Simulation summary

We ran r2SCAN on r2SCAN+rVV10 geometries on a surface Hf atom (bonded to 6 O, and to S of the adsorbate; 1.1 Å below the adsorbate-free surface's top heavy atom) beside intact adsorbed BuSH on HfO2(-111) (monoclinic, clean surface) (θ = 0.76 nm⁻²) and found that its Bader atomic charge q(Hf) in the electronic ground state is 2.62 e and its net Bader charge of the core-ionized hafnium atom, core-hole charge included is 2.71 e.